| Compound | Method | Remark | Result |
|---|---|---|---|
| substitutional C at the S site in a freestanding 2H-MoS$_2$ monolayer under a compressive biaxial strain of 2% | rev-vdW-DF2 | a lower bound, as the guest's own compounds aren't counted; not checked against measurements | zero-charge formation energy under molybdenum-rich conditions, with carbon from graphite 2.41 eV; zero-charge formation energy under sulfur-rich conditions, with carbon from graphite 3.73 eV |
| Nb adatom defect in free-standing monolayer WS$_2$ (2H phase) | HSE06 | the same atoms are lower as another defect; not checked against measurements | ΔH$_f$(q = 0) vs bcc Nb 4.61 eV |